1. LuY7O12 (I212121), electrons: r²SCAN+SOC thermopower at 600 K for a doping level of 1e+18 cm⁻³ -506 uV/K, thermopower at 600 K for a doping level of 1e+19 cm⁻³ -310 uV/K, thermopower at 600 K for a doping level of 1e+20 cm⁻³ -135 uV/K, thermopower at 600 K for a doping level of 1e+21 cm⁻³ -28 uV/K
2. barium lanthanum titanium nitride (BaLa2TiN4) (No. 63), conduction electrons: HSE06+SOC thermopower at 600 K for a doping level of 1e+18 cm⁻³ -595 uV/K, thermopower at 600 K for a doping level of 1e+19 cm⁻³ -398 uV/K, thermopower at 600 K for a doping level of 1e+20 cm⁻³ -210 uV/K, thermopower at 600 K for a doping level of 1e+21 cm⁻³ -62 uV/K
3. SrGa2O(BO3)2 (No. 155), conduction electrons: HSE06+SOC thermopower at 600 K for a doping level of 1e+18 cm⁻³ -506 uV/K, thermopower at 600 K for a doping level of 1e+19 cm⁻³ -310 uV/K, thermopower at 600 K for a doping level of 1e+20 cm⁻³ -133 uV/K
4. Cu2ZrTeSeS (No. 12), p-type carriers: r²SCAN+SOC (remark: The undoped crystal's own electrons and holes change the coefficient by 10 μV/K or more up to 10¹⁹ per cm³ at 600 K and up to 10¹⁹ at 900 K, and the second set's often at heavier doping and lower temperature too. Those values hang on the gap, and on giving electrons and holes the same relaxation time. r2SCAN usually makes a gap too narrow. HSE06 gives these bands a gap of 0.70 eV) thermopower at 600 K for a doping level of 1e+18 cm⁻³ 202 uV/K, thermopower at 600 K for a doping level of 1e+19 cm⁻³ 273 uV/K, thermopower at 600 K for a doping level of 1e+20 cm⁻³ 116 uV/K
5. SbSiSe3 (R-3), electrons: HSE06+SOC thermopower at 600 K for a doping level of 1e+18 cm⁻³ -405 uV/K, thermopower at 600 K for a doping level of 1e+19 cm⁻³ -223 uV/K, thermopower at 600 K for a doping level of 1e+20 cm⁻³ -135 uV/K, thermopower at 600 K for a doping level of 1e+21 cm⁻³ -86 uV/K
6. YTeO3(NO3) (No. 64), conduction electrons: HSE06+SOC (remark: The electrons are so heavy that they may hop rather than move in bands, which the calculation assumes) thermopower at 600 K for a doping level of 1e+18 cm⁻³ -791 uV/K, thermopower at 600 K for a doping level of 1e+19 cm⁻³ -592 uV/K, thermopower at 600 K for a doping level of 1e+20 cm⁻³ -394 uV/K, thermopower at 600 K for a doping level of 1e+21 cm⁻³ -194 uV/K
7. yttrium gallium telluride (YGaTe3) (No. 40), p-type carriers: HSE06+SOC thermopower at 600 K for a doping level of 1e+18 cm⁻³ 491 uV/K, thermopower at 600 K for a doping level of 1e+19 cm⁻³ 297 uV/K, thermopower at 600 K for a doping level of 1e+20 cm⁻³ 122 uV/K, thermopower at 600 K for a doping level of 1e+21 cm⁻³ 46 uV/K
8. Ba2Ga2SiO7 (No. 4), p-type carriers: HSE06+SOC (remark: The holes are so heavy that they may hop rather than move in bands, which the calculation assumes) thermopower at 600 K for a doping level of 1e+18 cm⁻³ 770 uV/K, thermopower at 600 K for a doping level of 1e+19 cm⁻³ 572 uV/K, thermopower at 600 K for a doping level of 1e+20 cm⁻³ 373 uV/K, thermopower at 600 K for a doping level of 1e+21 cm⁻³ 167 uV/K
9. thallium neodymium sulfide (TlNdS2) (No. 166), conduction electrons: r²SCAN+SOC thermopower at 600 K for a doping level of 1e+18 cm⁻³ -723 uV/K, thermopower at 600 K for a doping level of 1e+19 cm⁻³ -525 uV/K, thermopower at 600 K for a doping level of 1e+20 cm⁻³ -328 uV/K, thermopower at 600 K for a doping level of 1e+21 cm⁻³ -139 uV/K
10. scandium iridium silicide (ScIrSi) (No. 62), p-type carriers: r²SCAN+SOC (remark: The undoped crystal's own electrons and holes change the coefficient by 10 μV/K or more up to 10²¹ per cm³ at 300 K, up to 10²¹ at 600 K and up to 10²¹ at 900 K, and the second set's often at heavier doping and lower temperature too. Those values, of which some even have their sign reversed, hang on the overlap, and on giving electrons and holes the same relaxation time. HSE06 gives these bands no gap) thermopower at 600 K for a doping level of 1e+18 cm⁻³ -10 uV/K, thermopower at 600 K for a doping level of 1e+19 cm⁻³ -10 uV/K, thermopower at 600 K for a doping level of 1e+20 cm⁻³ -9 uV/K, thermopower at 600 K for a doping level of 1e+21 cm⁻³ 0 uV/K
11. magnesium zinc oxide (MgZn2O3) (No. 44), conduction electrons: r²SCAN+SOC thermopower at 600 K for a doping level of 1e+18 cm⁻³ -417 uV/K, thermopower at 600 K for a doping level of 1e+19 cm⁻³ -226 uV/K, thermopower at 600 K for a doping level of 1e+20 cm⁻³ -78 uV/K
12. SnTe2S6 (No. 12), conduction electrons: HSE06+SOC thermopower at 600 K for a doping level of 1e+18 cm⁻³ -487 uV/K, thermopower at 600 K for a doping level of 1e+19 cm⁻³ -294 uV/K, thermopower at 600 K for a doping level of 1e+20 cm⁻³ -142 uV/K, thermopower at 600 K for a doping level of 1e+21 cm⁻³ -64 uV/K